Calculated properties

Formula & Space group & System & Theory & Result \\
\hline
CoAl3 & P4/mmm & - & PBEsol & density 4.333 g/cm³; mean distance to the nearest neighbour 2.559 Å; lattice constant a 3.116 Å; lattice constant c 5.522 Å; mean distance from the Al site to its 10 nearest neighbours 2.651 Å \\
GaNi$_{6}$Si & P4/mmm & +1% uniaxial strain along [110] & LDA & volume 10 Å³/atom \\